DFT results

rhombohedral CuZnO2 (R3m) by DFT (PBE) -> mean density of states in a window of roughly ±0.2 eV centred on EF 0.681 states/eV per atom, mean carrier speed at the Fermi energy 2.238 10⁵ m/s, Hill shear modulus 25.54 GPa, Hill Young's modulus EH 72.18 GPa, C11 200.0 GPa, C12 126.1 GPa
orthorhombic InB7N8 (Imm2) by DFT-LDA (remark: doubtful: it includes the strain energy of another functional's geometry) -> ΔHf -0.74 eV atom⁻¹
triclinic CuFeRh2F12 (P-1) by HSEsol -> magnetic moment per atom 0.44 μB/atom
ScGaN2 (R-3m) by WC -> calculated Eg 1.39 eV
Fe3CoPt3Ni5 (Pmm2) by DFT (PBEsol) -> magnetic moment per atom 1.20 μB/atom
rutile NbO2 by WC -> mean density of states in a window of roughly ±0.2 eV centred on EF 0.516 states/eV per atom
Cd5Zn3Se8 (Cm) by LAK (remark: doubtful: it includes the strain energy of another functional's geometry) -> ΔHf -0.85 eV atom⁻¹
orthorhombic Fe4CoNi (Amm2) by MACE-MPA-0 (machine-learned potential) -> volume per atom 11.8 Å³ per atom